Calculated properties

Task: estimate the LAK with a full core hole on r2SCAN geometries result for an O atom (neighbours Ga at 1.82 Å (which has 4 O), In at 2.13 Å (5 O), In at 2.15 Å (6 O)) in amorphous ternary oxide containing indium and gallium in a mole ratio of 1 to 2 (defect-free, quenched sample 2, 1 eV broadening, energy scale calibrated to ZnO's measured peak) (remark: such values missed their lab check; a learned potential made the glass).
Answer: O K-edge absorption threshold (taken at a cross-section of 0.25 Mb) 531.97 eV, centroid energy of the O K-edge absorption spectrum between 528 and 548 eV 538.59 eV, photon energy of the 1st of 2 absorption maxima at the oxygen K edge 533.3 eV and O K-edge absorption peak energy (2nd of 2 peaks) 539.9 eV